First-principles data

- Ga3 In1 Zn1 (P1, no. 1): HSE03 density of states within about 0.4 eV of the Fermi level 0.323 states/eV per atom
- Ge1 Y1 (C2/c, no. 15), neutral germanium-on-yttrium antisite, 32-atom host supercell: HISS density of states within about 0.4 eV of the Fermi level 0.406 states/eV per atom
- As2 Ga1 In4 N3 (C2/m, no. 12): SCAN+rVV10 density of states within about 0.4 eV of the Fermi level 0.198 states/eV per atom
- Cu3 La2 Pd1 (Fmmm, no. 69), neutral palladium vacancy, 36-atom host supercell: PBEsol density of states within about 0.4 eV of the Fermi level 0.631 states/eV per atom